Calculations on CS14 (space group R-3m, no. 166) (biaxially strained by +1.5% in the (0001) plane) with HSE06+D3 yield a strain along the (0001) plane normal of -0.835 %.
With r²SCAN, we obtain for Al5Ni3PtIr (space group P4mm, no. 99) (biaxially strained by +1.2% in the (001) plane) a lattice parameter a of 2.946 Å, a c-axis length of 14.67 Å, a ρ of 9.107 g/cm^3, an average nearest-neighbor distance of 2.532 Å, a minimum first-shell distance around Al of 2.496 Å and a maximum first-shell bond length around aluminum of 3.274 Å.
Calculations on VZrS3Se (space group Pm, no. 6) (-1.5% [010] uniaxial strain) with rVV10 yield a volume per atom of 21.0 Å^3/atom.
Calculations on RuPrSi (space group P4/nmm, no. 129) with r²SCAN (remark: 4f levels left out) yield a calculated VBM–CBM gap of 0.00 eV.
With r²SCAN, we obtain for GeC (space group P3m1, no. 156) (cell parameters taken from SiC) an average nearest-neighbor distance of 1.795 Å and a mean first-shell distance at the Ge site of 1.857 Å.
With HSE06, we obtain for YScO4 (space group Cm) a lattice parameter a of 6.692 Å, a b of 3.543 Å, a c-axis length of 5.949 Å, a ρ of 4.684 g/cm^3, an average nearest-neighbor distance of 1.915 Å and a lattice angle β of the conventional cell of 95.89 deg.
Calculations on Zn3NiBa2Si2 (space group P3m1, no. 156) with optB86b-vdW yield an electronic density of states near the Fermi level (within about 0.2 eV) of 0.457 states/eV per atom.
Calculations on Al2Rh (space group Fm-3m, no. 225) with HSE06 yield an electronic density of states near the Fermi level (within about 0.2 eV) of 0.393 states/eV per atom and a mean carrier speed at the Fermi energy of 9.926 10⁵ m/s.